{"formula": "C2H9N11O8", "sg": "#15", "case": "at 2 GPa", "xc": "r²SCAN+D3(BJ)", "remark": "doubtful: two programs disagree under rVV10", "hole mass (harmonic mean over directions) [m_e]": 4.124}
{"formula": "ordered SrZr0.5Ti0.5O3", "sg": "#123", "case": "on the lattice of Ca2ZrTiO6", "xc": "revTPSS", "remark": "doubtful", "hole mass (harmonic mean over directions) [m_e]": 1.221}
{"formula": "LiCd2GaS4", "sg": "I-4", "case": "+3% biaxial strain in the (001) plane", "xc": "PBEsol+D3(BJ)", "hole mass (harmonic mean over directions) [m_e]": 0.484}
{"formula": "AgPbSeF", "sg": "#129", "case": "-2% biaxial strain in the (001) plane", "xc": "PBEsol", "hole mass (harmonic mean over directions) [m_e]": 0.725, "energy relative to the unstrained cell [meV/atom]": 4.425, "mean in-plane stress, positive in tension [GPa]": -1.836}
{"formula": "SiI3F", "sg": "#62", "case": "at 4.5 GPa", "xc": "PBEsol+D3(BJ)", "remark": "doubtful", "hole mass (harmonic mean over directions) [m_e]": 0.868}
{"formula": "NaLuAg2Cl6", "sg": "#146", "case": "at 6 GPa", "xc": "HSE06", "remark": "doubtful", "hole mass (harmonic mean over directions) [m_e]": 3.053}
{"formula": "C4H6N6O3", "sg": "#15", "case": "-1.2% biaxial strain in the (001) plane", "xc": "r²SCAN+D3(BJ)", "remark": "doubtful", "hole mass (harmonic mean over directions) [m_e]": 4.268}
{"formula": "Sr2NiH4", "sg": "#139", "xc": "SCAN+rVV10", "remark": "doubtful", "hole mass (harmonic mean over directions) [m_e]": 0.433}
{"formula": "ordered ZnGe0.5Sn1.5O3", "sg": "#8", "xc": "HLE16", "hole mass (harmonic mean over directions) [m_e]": 1.892}
{"formula": "MgV2O5", "sg": "#63", "case": "-2.4% uniaxial strain along [001]", "xc": "PBEsol", "hole mass (harmonic mean over directions) [m_e]": 3.553, "largest spin moment on one atom [μB]": 0.982, "energy relative to the unstrained cell [meV/atom]": 2.665, "uniaxial stress, positive in tension [GPa]": -2.661}
{"formula": "Pb4GeSe5", "sg": "#79", "xc": "optB88-vdW", "hole mass (harmonic mean over directions) [m_e]": 0.315}
{"formula": "Ba4N2HCl", "sg": "#166", "xc": "MGGAC", "hole mass (harmonic mean over directions) [m_e]": 1.823}
{"formula": "C7H8N4Te", "sg": "#4", "xc": "LDA", "remark": "doubtful", "hole mass (harmonic mean over directions) [m_e]": 5.296}
{"formula": "orthorhombic germanium selenide", "case": "+1.5% uniaxial strain along [010], other dimensions held", "xc": "r²SCAN", "remark": "doubtful", "hole mass (harmonic mean over directions) [m_e]": 1.286}
{"formula": "wurtzite zinc telluride", "sg": "#186", "case": "+3% biaxial strain in the (11-20) plane", "xc": "r²SCAN", "hole mass (harmonic mean over directions) [m_e]": 0.263, "energy relative to the unstrained cell [meV/atom]": 14.73, "mean in-plane stress, positive in tension [GPa]": 2.771, "experiment": "unstrained ZnTe (zincblende, F-43m): hole mass 0.65 m_e"}
{"formula": "Ba2Ca2PBiS", "sg": "I4mm", "xc": "SOGGA", "remark": "doubtful: the gap is so narrow that the bands may be inverted", "hole mass (harmonic mean over directions) [m_e]": 0.173}
{"formula": "TlMgSbBr6", "sg": "#149", "case": "at 2 GPa", "xc": "GLLB-SC", "hole mass (harmonic mean over directions) [m_e]": 1.668}
{"formula": "O1-NiO2", "sg": "P-3m1", "xc": "LDA", "remark": "doubtful: it relaxed to a cell whose proportions differ from the given one's by over 8%", "hole mass (harmonic mean over directions) [m_e]": 3.372}
{"formula": "C18H10Cl2O2S2", "sg": "P21/c", "xc": "mTASK", "remark": "doubtful", "hole mass (harmonic mean over directions) [m_e]": 3.816}
{"formula": "cadmium hexafluorozirconate (CdZrF6)", "sg": "#67", "case": "on the lattice of PbZrF6", "xc": "HLE16", "remark": "doubtful", "hole mass (harmonic mean over directions) [m_e]": 2.948}
{"formula": "C14H4Se12", "sg": "#2", "xc": "rVV10", "hole mass (harmonic mean over directions) [m_e]": 1.208}
{"formula": "ordered RbCuS0.5Te0.5", "sg": "#38", "xc": "vdW-DF2", "hole mass (harmonic mean over directions) [m_e]": 1.056}
{"formula": "ordered Sc0.75In0.25N", "sg": "#15", "case": "+1.5% biaxial strain in the (001) plane", "xc": "PBEsol", "hole mass (harmonic mean over directions) [m_e]": 0.524, "energy relative to the unstrained cell [meV/atom]": 6.926, "mean in-plane stress, positive in tension [GPa]": 6.503}
{"formula": "cadmium aluminate (CdAl2O4)", "sg": "#11", "case": "+2% biaxial strain in the (001) plane", "xc": "LDA", "remark": "doubtful", "hole mass (harmonic mean over directions) [m_e]": 2.005}